First-principles data

1. amorphous indium-gallium oxide (2:1 In:Ga), O atom (bonded to 3 In; to 3 In and 1 Ga without the defect; 2.27 Å from the defect) at an O vacancy (charge +2; the missing O was bonded to 4 In; nearest metals In at 2.1 Å, In at 2.2 Å, In at 2.4 Å, In at 2.7 Å and In at 3.2 Å): LAK on r2SCAN geometries (remark: such values missed their lab check; a learned potential made the glass) ¹⁷O quadrupole coupling constant (C_Q) 3.05 MHz
2. amorphous oxide with a metal composition of In:Ga:Zn = 1:2:1, Ga atom (bonded to 4 O at 1.80 to 1.85 Å), non-defective cell, melt-quench realization 5: r2SCAN with semicore states (remark: such values missed their lab check; a learned potential made the glass; the sign means little, as η is near 1) ⁷¹Ga quadrupole coupling C_Q (eQV_zz/h) 7.3 MHz
3. O2/GaN(10-10) with Ga–F capping on every top Ga and N–H capping on every top N, coverage 1.01 per nm², reacted: split into NOH (with NH from the surface, unbound) and O (on Ga), 1 O-O bond opened: rev-vdW-DF2//r2SCAN+rVV10 (remark: not checked against measurements; other products may be lower) reactive chemisorption energy, gas-phase reference (negative = exothermic) -1.16 eV
4. elementary step AlI3* → AlI2* + I* on the Al termination of Al3Ta(110) at 8.6 nm⁻² Cl precoverage, cell cross-section 1.4 nm^2: harmonic transition-state theory on r2SCAN+rVV10//rev-vdW-DF2 (remark: the same calculation in rev-vdW-DF2 missed its lab check on clean surfaces' barriers; the surface itself rearranges; the layer rearranges into a lower form than its reference; the layer has a lower arrangement that the search missed; counts from the reactant's rearranged layer; may include a further rebuilding of the surface; may be too fast, as any rise to the separated fragments isn't counted) log10 of the forward rate constant in s⁻¹ at 200 °C -2.6, log10 of the forward rate constant in s⁻¹ at 300 °C 0.0, log10 of the forward rate constant in s⁻¹ at 400 °C 1.9
5. Ru in P63/mmc, decohesion at a (0001) layer of selenium atoms substituting for ruthenium, 3.95 Se atoms/nm² (1 per 4 primitive surface cells), charge-neutral supercell, cleaved between atomic layers 2.13 Å apart, Se on the relaxed cleavage surface: r²SCAN net Bader charge of selenium -0.35 e, minimum Se-Ru distance 2.49 Å, Se height above the topmost host atom 0.97 Å
6. short-circuited Ru(0001)/ZrO2(111)/Ru(0001) capacitor with a polar Pca2_1 film, 6 cation planes thick, hcp Ru strained to fit the film, abrupt single-domain model, polarization counted from cubic fluorite, with 1/2 O removed and 1/2 N added for each outermost cation at its top interface, polarized toward the top interface: TASK on r2SCAN+rVV10 geometries (remark: not checked against measurements) out-of-plane electric field E_z inside the film (negative if antiparallel to P) -1.2 MV/cm
7. orthorhombic Sb2Se3, tellurium at the selenium position (Te_Se), substitutional on Wyckoff letter c (multiplicity 4), antimony coordination number 3, mean neighbour distance 2.87 Å: r2SCAN+rVV10 with HSE06 band edges (remark: a charge may not be stable) E(2+/0) - E_VBM 0.25 eV, E_CBM - E(2+/0) 1.16 eV
8. O diffusion toward the bulk at the Si/Ti-terminated (131) face of TiSi2 in the C54 phase, lattice labelled with a < b < c, θ = 1.4 O atoms nm⁻², penetration from the preferred surface site to the preferred site no more than 2.15 Å deep: r2SCAN+rVV10 on rescaled rev-vdW-DF2 geometries (remark: not checked against measurements) effective barrier for the overall process, ZPE not included 2.46 eV
9. Cu(111) (clean surface), C atom (bonded to O and Ni, and to Cu of the surface; one of 3 alike) of intact adsorbed Ni(CO)4, surface coverage 1.14 nm⁻²: r2SCAN ΔSCF on r2SCAN+rVV10 geometries (remark: not checked against measurements) C 1s BE shift (adsorbate-free surface WF added, ref. C bound to O and Ni in Ni(CO)4 gas) -3.16 eV, initial-state part of the C 1s shift (relative to C bonded to O and Ni in gaseous Ni(CO)4, after adding the adsorbate-free surface's work function) 0.45 eV, final-state (screening) part of the C 1s shift (relative to C bonded to O and Ni in gaseous Ni(CO)4, after adding the adsorbate-free surface's work function) -3.61 eV
10. unmodified rhodium (111), ordered monolayer of the carboxylic acid C7H6O2 (R-COOH → RCOO* + ½ H2, R = phenyl), molecular coverage 3.22 nm⁻², 1 per periodic cell: rev-vdW-DF2 (remark: this kind of calculation missed its lab check; such tilts were far too large) tail tilt angle θ from the surface normal 2 deg
11. gaseous SbF, name: antimony monofluoride: G0W0@ωB97X-D3(BJ)//ωB97X-D3(BJ) (remark: not checked against measurements) vertical ionization energy from occupied level 7 (counted from the HOMO, degenerate levels as one) 18.4 eV, vertical ionization energy from occupied level 8 (counted from the HOMO, degenerate levels as one) 35.4 eV
12. bare hexagonal La2O3(0001), intact adsorbed RuO4, coverage 0.83 per nm²: r2SCAN on r2SCAN+rVV10 geometries ΔVL on adsorption with respect to the adsorbate-free substrate 0.72 eV
13. amorphous SiO2 surface model (OH coverage = 4.1 nm⁻²), band of the O-H stretch of hydrogen-bonded OH bonded to Si (one mode per cell) at the reacting site after the step O-H* + O-Si(nPr)Cl2* → (O)2Si(nPr)Cl* + HCl (earlier: Si(nPr)Cl3 binds at O-H and loses Cl as HCl), supercell cross-section 1.5 nm²: PBEsol (remark: not checked against measurements; one small patch, and a learned potential made the glass; the product may have lower forms) IR intensity per cell with the field normal to the surface 8.4 km/mol
14. GaSb:Te (F-43m, [Te] = 1.1×10²¹ cm⁻³, 6.25% of the Sb sublattice), periodically arranged neutral impurities, cell dimensions from r2SCAN+rVV10 for the undoped crystal, no spin-orbit interaction: TASK on r2SCAN geometries (remark: the same calculation in HSE06 missed its lab check) calculated electron-induced band gap change in the pristine host (jellium model, equal carrier density) -0.013 eV
15. ordered Hf0.5Zr0.5O2 in Pc, yttrium–magnesium complex (Y_Hf–Mg_Hf), atomically ordered alloy, global-minimum geometry for each charge state q: r²SCAN (remark: not checked against measurements) V_rel (q = -1, E_F = VBM) 7.4 Å³, defect relaxation volume in charge state -1 at E_F = E_CBM 5.3 Å³, gradient of formation energy against tensile biaxial strain, (001) plane, charge -1, p-type limit (E_F at VBM) -44 meV/%, rate of change of formation energy with axial tensile strain, stress applied along [100] only, charge -1, electron chemical potential at the valence band maximum 74 meV/%
16. SiO2 on Si0.75Ge0.25(110) strained to the silicon lattice, Si dangling bond (backed by three Si, a centre of the Pb family) near the interface, 0.9 Å into the Si0.75Ge0.25 from interface 1, total charge 0, reaction: Si-H → bare Si + H on a nearby anion: r²SCAN (remark: one path at one site in one model; the end is hardly a minimum; only H's modes are counted, with one too many at the saddle; the same calculation in HSE06 missed its lab check) zero-point vibrational energy (ZPVE) correction to the forward barrier height, with H -0.012 eV, ZPE correction to the forward barrier (D) -0.008 eV, zero-point energy correction to the reverse barrier for hydrogen -0.041 eV, zero-point vibrational energy correction to the reverse activation barrier, deuterium isotope -0.029 eV, zero-point energy correction to the reaction energy, with hydrogen 0.029 eV, difference in zero-point energy between products and reactants, with deuterium 0.021 eV
17. non-crystalline Ir65Ti35, melt-quench model: r2SCAN on PBEsol geometries (remark: a learned potential made the glass) approx. PDOS_Ir(E_F)/ΣPDOS(E_F) 69 %, approx. PDOS_Ti(E_F)/ΣPDOS(E_F) 31 %
18. interstitial F near the interface of amorphous Al2O3 on amorphous InGaZnO4, 0.2 Å into the amorphous Al2O3 from interface 1, bonded to 2 Al at charge +1, bonded to 3 Al at charge -1, Fermi level at the VBM of amorphous InGaZnO4, against F2 molecules: HISS (remark: one site in one model; not checked against measurements) defect formation energy in charge state -1 0.45 eV
19. non-crystalline Ir35Ti65, melt-quench model: r2SCAN on PBEsol geometries (remark: a learned potential made the glass) approx. PDOS_Ir(E_F)/ΣPDOS(E_F) 22 %, approx. PDOS_Ti(E_F)/ΣPDOS(E_F) 78 %
20. InGaZnO4 in a low-density amorphous state at 5.24 g/cm³, O atom (bonded to 1 In and 2 Ga; 3.28 Å from the defect) at an O vacancy with one H 2.3 Å away (charge +1; as H on metal; the missing O was bonded to 1 In, 1 Ga and 1 Zn; the metals nearest to the vacant site are In at 2.1 Å, Zn at 2.4 Å, Ga at 3.3 Å, In at 3.5 Å and Zn at 3.7 Å): r²SCAN (remark: such values missed their lab check; a learned potential made the glass; includes a lasting rearrangement of the glass) ¹⁷O quadrupole coupling constant (C_Q) 6.05 MHz, EFG tensor asymmetry 0.28
21. cubic Y2O3 in Ia-3, zinc at the yttrium position (Zn_Y), yttrium site having 6 oxygen neighbours, mean distance 2.28 Å, excess of spin-up over spin-down worth 2 μB at charge +1 and 1 μB at charge 0: HSE06 (remark: the same atoms are lower as another defect; such values missed their lab check) lattice relaxation energy in charge state +1, starting from the relaxed structure of charge state 0 0.97 eV, Huang–Rhys S of the final charge state +1 after a vertical transition at the geometry of charge state 0 27, effective mode energy in charge state +1, one-dimensional +1/0 configuration coordinate 30 meV, lattice relaxation energy in charge state 0, starting from the relaxed structure of charge state +1 1.20 eV, Huang–Rhys S of the final charge state 0 after a vertical transition at the geometry of charge state +1 31, effective mode energy in charge state 0, one-dimensional +1/0 configuration coordinate 33 meV
22. freestanding (101)-oriented tetragonal HfO2 (P42/nmc) thin film with a thickness of 5 cation layers, indexed with a = 3.6 Å, b = 3.6 Å, c = 5.2 Å, coverage of 1 NH3 per 45 Å² on each surface: one-shot HSE06 on r2SCAN+rVV10 orbitals and geometries (remark: not checked against measurements; the bare film is only metastable; it may have no barrier to the lower form; only metastable) mean NH3 uptake energy per molecule, relative to the adsorbate-free film (negative if downhill) -1.218 eV
23. aqueous oxidation of the Si-C bond of Si(OH)F2-CH3 (a cluster model of a low-k organosilicate) by peracetic acid, 3 additional explicit water molecules, 1 M etchant, stepwise oxidation: LC-ωPBE-D3(BJ)/SMD//B3LYP-D4 (remark: this method missed its lab check; the change with temperature is unreliable) common logarithm of the transition-state theory (TST) rate per bond per second in 1 molar etchant at 80 °C -11.8
24. W in Pm-3n, substitutional hafnium (Hf_W), lowest-energy inequivalent site: RPBE on r2SCAN geometries (remark: not checked against measurements) solution energy of Hf relative to bulk Hf 0.16 eV
25. β-Ga2O3 (space group C2/m) doped with 6.3×10²⁰ cm⁻³ P substituting for 1.67% of the Ga, neutral dopant in a periodic supercell, site coordinated by 4 O, undoped r2SCAN lattice parameters, C_s site symmetry, without SOC: r²SCAN (remark: the same calculation in HSE06 missed its lab check) absorption-edge blueshift of the pristine host in the rigid-band approximation (RBA) at equivalent electron doping 1.222 eV, optical mass for the same number of electrons added to the frozen bands of the undoped host 0.457 m0, unscreened plasma frequency ħω_p (rigid-band model of the undoped host, same electron density) 1.96 eV
26. gaseous MnCp(CO)(OH2)⁺, sextet, cation of: aqua(carbonyl)(cyclopentadienyl)manganese: ωB97X-D3(BJ) charge on the Mn atom from Hirshfeld population analysis (HPA) 0.45 e, Hirshfeld charge on the Cp ligand 0.04 e, Hirshfeld charge on the CO ligand 0.24 e, stockholder charge on the water ligand 0.27 e, spin population (Hirshfeld) of the manganese atom 4.53, Hirshfeld spin population ρ_s(Cp) 0.31
27. amorphous oxide with a metal composition of In:Ga:Zn = 1:4:1, O atom (bonded to 3 Ga; 2.74 Å from the defect) at an O vacancy (charge 0; the missing O was bonded to 1 In and 2 Ga; nearest metals In at 1.2 Å, Ga at 1.6 Å, Ga at 3.2 Å, Ga at 3.3 Å and Ga at 3.4 Å): LAK on r2SCAN geometries (remark: such values missed their lab check; a learned potential made the glass; includes a lasting rearrangement of the glass) ¹⁷O quadrupole coupling constant (C_Q) 5.50 MHz
28. H interstitial near the Si(111) interface with Si3N4, host a-Si3N4, depth from interface 1: 0.6 Å, bonded neighbors: 1 N at q = +1, 1 Si at q = -1: HSE06 (remark: one site in one model; its rebonding leaves an atom further out short of a bond; this method missed its lab check) effective correlation energy U_eff at charge state 0 -1.00 eV
29. zinc blende InP, vacancy–sulfur complex (Va_In–S_P), charge 0, spin 1, about Cs symmetry, nucleus: In with 4 P at 2.54 to 2.56 Å, 2.55 Å from the atom with the most spin, mean of 2 alike: PBEsol on HSE06 geometries (remark: the ground state is unsure; the isotropic part lacks core polarization) isotropic hyperfine coupling constant a_iso for ¹¹⁵In -40.0 MHz, axial hyperfine parameter b for indium-115 (with A∥ = a + 2b) -0.92 MHz
30. gas-phase ion-pair formation e⁻ + Hf(allyl)(NMe2)3 → Hf(NMe2)3⁺ + allyl⁻ + e⁻: B2GP-PLYP-D3(BJ)//ωB97X-D3(BJ) (remark: not checked against measurements) reaction threshold energy from thermochemistry at 0 K 7.76 eV
31. h-BN in P63/mmc, Si on B's site next to interstitial H, at the measured lattice, charge +1, spin 1/2, about Cs symmetry, nucleus: H with 1 N at 1.03 Å, part of the defect, 2.24 Å from the atom with the most spin: HSE06 (remark: this charge is never the stable one) ¹H A-tensor principal component of least magnitude 20.6 MHz, intermediate-magnitude principal value of the ¹H hyperfine tensor 25.9 MHz, largest-magnitude principal value of the ¹H hyperfine tensor 32.3 MHz
32. polar orthorhombic (Pca21) HfO2 with In on 6.25% of the cation sites and compensating vacancies on 1.56% of the O sites, biaxially strained (0%) (111) film, single Hf30In2O63 SQS, coherent polarization reversal, O-crossing path through Pbcm (cation planes traversed): r2SCAN+rVV10 (remark: this method missed its lab check; real films switch at far lower fields) intrinsic switching field from the maximum slope of the energy path, forward 19.9 MV/cm, intrinsic E_c from the steepest slope of the path (backward) 18.9 MV/cm